Task: estimate the PBEsol ΔSCF on r²SCAN+rVV10 geometries result for a surface Ir atom (bonded to 9 Ir, and to Cl of the adsorbate; level with the adsorbate-free surface's top heavy atom; one of 5 alike) beside reacted WCl6 (split into Cl5W (on Ir) and Cl (on Ir)) on clean (111) surface of iridium (0.98 nm⁻² coverage) (remark: its lab check passed, but had no case like this; other products may be lower).
Answer: Ir 4f7/2 core-level binding energy relative to E_F (calibrated against one experimental peak) 60.53 eV and Ir 4f7/2 binding energy shift relative to the substrate peak -0.28 eV